wurtzite Zn₀.₆₇Mg₀.₃₃O(0001) capacitor with short-circuited Pd(111) electrodes, 8 cation planes thick, ordered alloy with zigzag chains of the rarer cation, fcc Pd strained to fit the film, abrupt single-domain model, at the interface the polarization points away from by r2SCAN+rVV10 (remark: not checked against measurements) -> areal density of contacts from the film's Mg to the electrode's Pd 11.0 per nm², shortest length of contacts from the film's Mg to the electrode's Pd 3.10 Å, mean length of contacts from the film's Mg to the electrode's Pd 3.11 Å